Calculations on Rb$_{2}$SiF$_{6}$ (space group Fm$\bar{3}$m) with r²SCAN yield an average net Bader charge per Rb atom of 0.93 e, an average net Bader charge per Si atom of 3.41 e and an average net Bader charge per F atom of -0.88 e.